With r2SCAN with HSE06 band edges, we obtain for Ga on Ge's site in α-quartz GeO2 (P3121) an unpaired electron count at charge +3 of 2, an unpaired electron count at charge 0 of 1 and an unpaired electron count at charge -1 of 0.00. Calculations on a P dopant on a Si site (P(Si)) in Zr3SiO8 (I-42m, no. 121) with r2SCAN with HSE06 band edges (remark: further charges may be stable) yield an unpaired electron count at charge +1 of 0.00 and an unpaired electron count at charge 0 of 1. With r2SCAN with HSE06 band edges, we obtain for a vanadium dopant on a W site in Ba2SrWO6 (R-3, no. 148) an unpaired electron count at charge +2 of 1, an unpaired electron count at charge +1 of 0.00, an unpaired electron count at charge -1 of 0.00 and an unpaired electron count at charge -2 of 1. With r2SCAN with HSE06 band edges, we obtain for an Al dopant on a Ge site (Al(Ge)) in Na8GeAs4 (Fd-3m, no. 227) (remark: further charges may be stable) an unpaired electron count at charge 0 of 1 and an unpaired electron count at charge -1 of 0.00.